Simulation summary

r2SCAN+SOC gives the (11-20) facet of AlPtCaSr (space group R3m) (d_slab = 12.9 Å) a work function of 3.08 eV.